Crystal & Symmetry & System & Method & Remark & Result \\
\hline
hexagonal La2O3 & P-3m1, #164 & zirconium-hydrogen pair (Zr_La–H_i), charge -2, atom: O with 5 La at 2.47 to 2.80 Å, 3.4 Å from the defect & r2SCAN & - & ground-state Bader charge of O -1.43 e; Bader charge difference Δq of O (defective minus pristine crystal) 0.01 e \\
HfO2 & P42/nmc & Ni on Hf's site, with the pure elements as reservoirs & r2SCAN with HSE06 band edges & not checked against measurements & formation energy (EF = Eg/2) 7.76 eV; energetically most favorable charge state, Fermi level halfway between VBM and CBM -2 e \\
clean (10-10) surface of GaN & - & F atom (bonded to Ga of the surface; F-surface Ga 1.78 Å) of reacted NF3 (split into N2 (with N from the slab, on Ga) and 3 × F (on Ga)), adsorption density 1.01 nm⁻² & r2SCAN ΔSCF on r2SCAN+rVV10 geometries & not checked against measurements; other products may be lower & F 1s XPS chemical shift referenced to the F atom bonded to N in the free NF3 molecule -6.56 eV; initial-state contribution to the F 1s core-level shift relative to F bonded to N in gas-phase NF3 -4.70 eV; final-state effect on the F 1s core-electron binding energy shift from F bonded to N in gaseous NF3 -1.86 eV \\
normal Si–O bond close to the interface of nitrided SiO2 on Si(001) & - & 0.9 Å into the amorphous SiO2 from interface 1, total charge 0, reaction: among the atoms of Si-O + HF, a step that breaks F-H and forms Si-F and O-H & HISS & one path at one site in one model; not checked against measurements & energy of the final state relative to the initial state 1.11 eV \\
gaseous Zn(NCO)2 & - & name: bis(isocyanato)zinc & G0W0@ωB97X-D3(BJ)//ωB97X-D3(BJ) & not checked against measurements & binding energy of occupied level 2, counted from the highest, with levels of like energy grouped 11.6 eV; binding energy of occupied level 3, counted from the highest, with levels of like energy grouped 15.8 eV; binding energy of occupied level 4, counted from the highest, with levels of like energy grouped 15.8 eV; binding energy of occupied level 5, counted from the highest, with levels of like energy grouped 15.9 eV; binding energy of occupied level 6, counted from the highest, with levels of like energy grouped 15.9 eV; binding energy of occupied level 7, counted from the highest, with levels of like energy grouped 16.5 eV \\
the reaction HfCp2Cl2* → Hf(cyclo[CCHCHCHCH])CpCl2* + H* on Si-terminated HfSi(210) (axes b < c < a) & - & - & rev-vdW-DF2 & this method missed its lab check & activation energy from the adsorbed reactant 0.74 eV; saddle-point energy with respect to the gaseous reactant -1.21 eV \\
a-In–Ga–Zn–O with cation ratio In:Ga:Zn = 2:3:1 & - & Ga atom (bonded to 4 O; to 5 O without the defect; 2.45 Å from the defect) at an O vacancy holding one H (charge +1; as H on metal; the missing O was bonded to 1 In, 1 Ga and 1 Zn; nearest metals In at 1.7 Å, Zn at 2.1 Å, Ga at 2.4 Å, In at 3.2 Å and In at 3.4 Å) & LAK on r2SCAN geometries & such values missed their lab check; a learned potential made the glass; includes a lasting rearrangement of the glass & gallium-71 quadrupolar coupling C_Q 13.8 MHz \\
silicon (111) surface with one OH bonded to every outermost atom & - & Hf atom (bonded to 4 Cl, and to 2 O of the surface) of intact adsorbed HfCl4, adsorption density 0.87 nm⁻² & PBEsol ΔSCF on r2SCAN+rVV10 geometries & not checked against measurements; an idealized termination; less sure, as electrons probably drifted into a level that the hole pulls down; less sure for a transition metal in a compound & XPS chemical shift of Hf 4f7/2 vs. Hf bonded to 4 Cl in HfCl4(g) -2.43 eV \\
low quartz (SiO2) & - & phosphorus-tin pair (P_Si–Sn_Si), μ_tot(q = +1) = 0 μB, μ_tot(q = 0) = 1 μB & HISS & such values missed their lab check & vertical luminescence energy for conduction-band electron capture, initial defect charge +1 1.27 eV; vertical photoionisation energy for electron release from charge state 0 5.55 eV; Eem for hole capture at q = 0 (vertical, if radiative) 3.42 eV; vertical optical ionization energy, hole to the valence band, initial charge state +1 7.70 eV \\
a-In–Ga–Zn–O with cation ratio In:Ga:Zn = 3:1:1 & - & In atom (bonded to 5 O at 2.02 to 2.24 Å), quenched sample no. 7, free of defects & LAK on r2SCAN geometries & such values missed their lab check, which had only other elements; a learned potential made the glass & ¹¹⁵In NMR quadrupolar coupling parameter C_Q -342 MHz \\
Al(N(CH3)2)3 adsorbed on Al-terminated RuAl(100) precovered with 16.1 O per nm² & - & slab cell with a surface area of 1.61 nm² & rev-vdW-DF2 & the surface itself rearranges; the layer rearranges into a lower form than its reference; may include a further rebuilding of the surface & Bader charge on the adsorbate (net) 0.07 e; work function shift upon adsorption -0.96 eV; upper end of the adsorbate's harmonic vibrational spectrum 3056 cm⁻¹ \\
substitutional F on the O site in amorphous Ga-Zn-O (Ga:Zn = 1:5) & - & mean across sites & DD-PBE0 + transition-state theory with r2SCAN prefactors & a learned potential made the glass; not checked against measurements; a lower hop is often missed; one hop doesn't show how mobile it is & log₁₀ of the minimum-barrier F site-to-site hop rate (per s), charge +1, at 100 °C -5.6; log₁₀ of the minimum-barrier F site-to-site hop rate (per s), charge +1, at 250 °C -0.2; log₁₀ of the minimum-barrier F site-to-site hop rate (per s), charge +1, at 400 °C 2.8 \\
single Os atom adsorbed on W(100) & - & - & RPBE & the same calculation in r2SCAN+rVV10 missed its lab check on metal adatoms & energy change on adsorbing an isolated atom on the surface (negative if bound) -7.605 eV \\
Ta3N5 glass & - & reaction Ta-N + HBr → Ta-Br + H-N of one molecule with one Ta-N bond, for one 2.12 Å Ta–N linkage taken as typical, its attacked Ta having 6 bonds to N and its outgoing N bridging 4 Ta at 88°, 99° and 171° to the linkage & PBE0-D3(BJ) on r2SCAN+rVV10 geometries & a learned potential made the glass; leaves out any barrier to the bond's final parting & computed gamma-point energy gap of the simulation cell at the TS geometry 2.95 eV \\
zinc-blende GaAs & - & nitrogen-silicon pair (N_As–Si_Ga), charge 0, spin 1/2, about Cs symmetry, nucleus: Ga with 4 As at 2.45 to 2.48 Å, 7.59 Å from the atom with the most spin, mean of 2 alike & r2SCAN on HSE06 geometries & this charge is never the stable one; probably depends on the cell's size; rough, as it's sensitive to the k-mesh; the isotropic part lacks core polarization; in a test radical the isotropic part was over 25% off the all-electron value & ⁶⁹Ga isotropic hyperfine coupling 150 MHz; Ga-69 dipolar hyperfine constant A_dip (A∥ = A_iso + 2A_dip) 2.89 MHz \\
a-In–Ga–Zn–O with cation ratio In:Ga:Zn = 1:1:2 & - & O atom (neighbours Ga at 1.88 Å (which has 5 O), In at 2.04 Å (5 O), In at 2.18 Å (4 O); 3.87 Å from the defect) at an O vacancy with one H 3.1 Å away (charge -1; as H on metal; the missing O was bonded to 1 In, 1 Ga and 2 Zn; the metals nearest to the vacant site are In at 1.7 Å, In at 2.1 Å, Zn at 2.2 Å, Ga at 2.7 Å and Zn at 3.2 Å) & r2SCAN & such values missed their lab check; a learned potential made the glass; metals trap two of the electrons, and in HSE06 such forms are almost never as stable as charge +1; includes a lasting rearrangement of the glass & NQCC C_Q for ¹⁷O 3.45 MHz; quadrupolar asymmetry parameter ηQ 0.57 \\